Computed values

With DFT-HSE06, we obtain for a Ge vacancy near the heterointerface of Si0.75Ge0.25 coherently grown on Si(001) (d = 0.7 Å from interface 1 into Si0.75Ge0.25, NN: 4 Si) (remark: one site in one model) a total spin magnetization in charge state -2 of 0.00 μ_B and a minimum silicon–silicon separation across the vacancy in the -2 charge state of 2.54 Å.

Calculations on near-interface oxygen vacancy in a-Al2O3/a-InGaZn4O7 (4.1 Å deep in the a-Al2O3 layer measured from interface 1, bonded to 3 Al) with DFT-HSE06 (remark: one site in one model) yield a total spin magnetization in charge state 0 of 0.00 μ_B and a minimum aluminum–aluminum separation across the vacancy in the 0 charge state of 2.60 Å.

With DFT-HSE06, we obtain for a Si vacancy near the interface of SiO2 on the polar faces of 4H-SiC (5.8 Å into the 4H-SiC from interface 1, the Si face, (0001), of 4H-SiC against SiO2, at a site bonded to 4 C) (remark: one site in one model; the defect moves or rebonds away from this site) a total spin magnetization in charge state +2 of 0.00 μ_B and a minimum carbon–carbon separation across the vacancy in the +2 charge state of 1.49 Å.

Calculations on near-interface oxygen vacancy in a-HfO2/a-In3GaZn2O8 (a-In3GaZn2O8 side, 6.4 Å from interface 1, local coordination 1 Ga + 2 In + 1 Zn) with DFT-HSE06 (remark: one site in one model) yield a total spin magnetization in charge state +1 of 1 μ_B, a min. Ga-In distance across vacancy (charge state +1) of 3.25 Å and a largest atomic Hirshfeld spin population, on Ga, charge state +1 of 0.36 μ_B.

With DFT-HSE06, we obtain for a vacancy of Mo beside an adatom of H in free-standing monolayer 2H-MoTe2 (remark: the same atoms are lower as another defect; the spin is unsure; such sites, shapes and spins missed their lab check) a total magnetic moment (spin only) in charge state +1 of 2 μ_B and a total magnetic moment (spin only) in charge state 0 of 3 μ_B.

With DFT-HSE06, we obtain for free-standing 2H-MoS2 monolayer with H at the S site (remark: such sites, shapes and spins missed their lab check) a total magnetic moment (spin only) in charge state -1 of 2 μ_B, a distance from H to the nearest Mo atom, charge state q = -1 of 2.02 Å and a q_Bader(H), charge state -1 of -0.38 e.

With DFT-HSE06, we obtain for near-interface oxygen vacancy in a-Al2O3/a-SiO2 (2.1 Å deep in the a-Al2O3 layer measured from interface 2, bonded to 3 Al) (remark: one site in one model) a total spin magnetization in charge state -2 of 0.00 μ_B and a minimum aluminum–aluminum separation across the vacancy in the -2 charge state of 2.57 Å.

With DFT-HSE06, we obtain for S-decorated O vacancy near the interface of amorphous Al2O3 on amorphous InGaZnO4 (2.0 Å into the a-Al2O3 from interface 1) (remark: one site in one model) a total spin magnetization in charge state +1 of 1 μ_B, a d_min of the S atom (bond to Al, q = +1) of 2.25 Å, a net atomic charge on the S atom from IAO population analysis, charge state +1 of -0.06 e and a largest atomic Hirshfeld spin population, on S, charge state +1 of 0.59 μ_B.

With DFT-HSE06, we obtain for an adatom of O on free-standing monolayer 2H-WS2 (remark: such sites, shapes and spins missed their lab check) a total magnetic moment (spin only) in charge state 0 of 0.0 μ_B, a distance from O to the nearest S atom, charge state q = 0 of 1.47 Å, a Δz of O above the outermost atomic plane (q = 0) of 1.37 Å and a q_Bader(O), charge state 0 of -1.27 e.

With DFT-HSE06, we obtain for the H-adatom defect on free-standing monolayer PdSe2 in the pentagonal phase (remark: such sites, shapes and spins missed their lab check) a total magnetic moment (spin only) in charge state +1 of 0.0 μ_B, a distance from H to the nearest Se atom, charge state q = +1 of 1.48 Å, a Δz of H above the outermost atomic plane (q = +1) of 1.07 Å, a q_Bader(H), charge state +1 of -0.02 e, a total magnetic moment (spin only) in charge state 0 of 1 μ_B and a distance from H to the nearest Se atom, charge state q = 0 of 1.48 Å.

With DFT-HSE06, we obtain for a Si dangling bond (backed by three O) with added OH near the interface of SiO2 on Si(110) (4.3 Å into the amorphous SiO2 from interface 2) (remark: one site in one model) a total spin magnetization in charge state 0 of 0.00 μ_B.

With DFT-HSE06, we obtain for V_O near the a-Al2O3/β-Ga2O3(-201) interface (4.4 Å deep in the a-Al2O3 layer measured from interface 2, bonded to 3 Al) (remark: one site in one model) a total spin magnetization in charge state 0 of 0.00 μ_B and a minimum aluminum–aluminum separation across the vacancy in the 0 charge state of 2.64 Å.

With DFT-HSE06, we obtain for H adatom on freestanding monolayer 1T-SnSe2 (remark: such sites, shapes and spins missed their lab check) a total magnetic moment (spin only) in charge state +1 of 0.0 μ_B, a distance from H to the nearest Se atom, charge state q = +1 of 1.47 Å, a Δz of H above the outermost atomic plane (q = +1) of 1.06 Å, a q_Bader(H), charge state +1 of -0.03 e, a total magnetic moment (spin only) in charge state -1 of 0.0 μ_B and a distance from H to the nearest Se atom, charge state q = -1 of 1.50 Å.

With DFT-HSE06, we obtain for V_O with 2 added H near the a-Al2O3/a-In3GaZn2O8 interface (0.4 Å into the a-Al2O3 from interface 1) (remark: one site in one model) a total spin magnetization in charge state +2 of 0.00 μ_B.

Calculations on near-interface oxygen vacancy in a-SiO2/a-InGaZnO4 (5.6 Å deep in the a-SiO2 layer measured from interface 1, bonded to 2 Si) with DFT-HSE06 (remark: one site in one model) yield a total spin magnetization in charge state +1 of 1 μ_B, a minimum silicon–silicon separation across the vacancy in the +1 charge state of 4.19 Å and a largest atomic Hirshfeld spin population, on Si, charge state +1 of 0.71 μ_B.

Calculations on missing O atom near the interface of a HfO2 film on Si(001) (in a-HfO2 at a distance of 0.3 Å from interface 1, where the upper Si(001) surface meets HfO2, position coordinated to 1 Hf and 2 Si) with DFT-HSE06 (remark: one site in one model) yield a total spin magnetization in charge state +2 of 0.00 μ_B and a min. Si-Hf distance across vacancy (charge state +2) of 4.24 Å.

Calculations on N-decorated O vacancy near the interface of amorphous HfO2 on amorphous In2O3 (1.3 Å into the a-In2O3 from interface 1) with DFT-HSE06 (remark: one site in one model) yield a total spin magnetization in charge state -1 of 0.00 μ_B, a d_min of the N atom (bond to In, q = -1) of 2.066 Å and a net atomic charge on the N atom from IAO population analysis, charge state -1 of -0.95 e.

Calculations on V_O with 2 added F near the a-HfO2/a-InGa3Zn2O8 interface (1.0 Å into the a-HfO2 from interface 1) with DFT-HSE06 (remark: one site in one model) yield a total spin magnetization in charge state 0 of 0.00 μ_B.

With DFT-HSE06, we obtain for Au_Pt in free-standing monolayer 1T-PtSe2 (remark: such sites, shapes and spins missed their lab check) a total magnetic moment (spin only) in charge state -1 of 0.0 μ_B, a distance from Au to the nearest Se atom, charge state q = -1 of 2.48 Å and a q_Bader(Au), charge state -1 of 0.19 e.

With DFT-HSE06, we obtain for an O vacancy near the interface of HfO2 on SiO2 on Si(110) (1.6 Å into the amorphous SiO2 from interface 2, the first interface of SiO2 with HfO2, at a site bonded to 2 Si) (remark: one site in one model) a total spin magnetization in charge state +2 of 0.00 μ_B and a minimum silicon–silicon separation across the vacancy in the +2 charge state of 4.97 Å.

With DFT-HSE06, we obtain for a Ge dangling bond backed by two Si and one Ge near the interface of SiO2 on relaxed Si0.5Ge0.5(001) (depth in Si0.5Ge0.5 = 0.9 Å, relative to interface 1) (remark: one site in one model) a total spin magnetization in charge state -1 of 0.00 μ_B, a d_min of the Ge atom (bond to Si, q = -1) of 2.451 Å and a net atomic charge on the Ge atom from IAO population analysis, charge state -1 of -0.31 e.

With RPBE-D3(0) on r²SCAN+rVV10 geometries, we obtain for one O2 molecule on free-standing graphene with a six-atom hole (one ring) whose 6 rim atoms are replaced by O (in its well within the opening) a total magnetization of 2 μ_B.

With DFT-HSE06, we obtain for missing O atom near the interface of a Si4O5N2 film on Si(001) (0.6 Å deep in the a-Si4O5N2 layer measured from interface 1, bonded to 2 Si) (remark: one site in one model) a total spin magnetization in charge state 0 of 0.00 μ_B and a minimum silicon–silicon separation across the vacancy in the 0 charge state of 2.72 Å.

With HSE06-D3(BJ) on r²SCAN+rVV10 geometries, we obtain for a single fluorine atom on a pristine suspended single-layer 1H-WS2 membrane (at its landing site) a total magnetization of 1 μ_B and a computed E_LUMO − E_HOMO at Γ (81 sheet atoms per periodic cell) of 1.43 eV.

Calculations on near-interfacial H_i defect in an a-Al2O3/a-InGa3Zn2O8 stack (d = 0.6 Å from interface 1 into a-InGa3Zn2O8, bonding: 1 O (q = +1), 1 Zn (q = -1)) with DFT-HSE06 (remark: one site in one model) yield a total spin magnetization in charge state -1 of 0.00 μ_B, a d_min of the H atom (bond to Zn, q = -1) of 1.685 Å and a net atomic charge on the H atom from IAO population analysis, charge state -1 of -0.45 e.

Calculations on an N vacancy with added H near the interface of pseudomorphic Al0.25Ga0.75N on GaN(0001) (interface 1 (Al0.25Ga0.75N on Ga-polar GaN(0001)), 1.6 Å into the GaN) with DFT-HSE06 (remark: one site in one model; its depth differs with its charge) yield a total spin magnetization in charge state +1 of 1 μ_B, a d_min of the H atom (bond to Ga, q = +1) of 1.783 Å, a net atomic charge on the H atom from IAO population analysis, charge state +1 of -0.14 e and a largest atomic Hirshfeld spin population, on Ga, charge state +1 of 0.22 μ_B.

Calculations on free-standing 2H-MoSe2 monolayer with I at the Se site with DFT-HSE06 (remark: such sites, shapes and spins missed their lab check) yield a total magnetic moment (spin only) in charge state -1 of 2 μ_B, a distance from I to the nearest Mo atom, charge state q = -1 of 2.94 Å and a q_Bader(I), charge state -1 of -0.35 e.

Calculations on a Si dangling bond (backed by two Ge and one Si) with Al in place of the Si near the interface of HfO2/SiO2 on Si0.75Ge0.25(001) strained to Si (0.6 Å into the Si0.75Ge0.25 from interface 4, the lower (001) face of Si0.75Ge0.25 against SiO2) with DFT-HSE06 (remark: one site in one model) yield a total spin magnetization in charge state 0 of 0.00 μ_B, a d_min of the Al atom (bond to Ge, q = 0) of 2.39 Å and a net atomic charge on the Al atom from IAO population analysis, charge state 0 of 0.28 e.

Calculations on an O vacancy with added 2 H near the interface of amorphous HfO2 on amorphous InGaZn4O7 (1.8 Å into the amorphous HfO2 from interface 1) with DFT-HSE06 (remark: one site in one model) yield a total spin magnetization in charge state +2 of 0.00 μ_B.

With DFT-HSE06, we obtain for an N vacancy near the interface of SiO2 on Si3N4 (1.1 Å deep in the a-Si3N4 layer measured from interface 2, bonded to 3 Si) (remark: one site in one model; the defect moves or rebonds away from this site) a total spin magnetization in charge state +1 of 0.00 μ_B and a minimum silicon–silicon separation across the vacancy in the +1 charge state of 2.77 Å.

Calculations on vacant O site near the boundary between Al2O3 and GaN(0001) (3.1 Å into amorphous Al2O3 from interface 1 (Ga face, (0001), of GaN), site bonded to 3 Al) with DFT-HSE06 (remark: one site in one model) yield a total spin magnetization in charge state 0 of 0.00 μ_B and a minimum aluminum–aluminum separation across the vacancy in the 0 charge state of 2.93 Å.

With RPBE-D3(0) on r²SCAN+rVV10 geometries, we obtain for one argon atom on free-standing single-layer hexagonal BN containing a single nitrogen vacancy (the relaxed defect's two sides differ, and one is called the upper, in its physisorption well on the upper side) a total magnetization of 1 μ_B.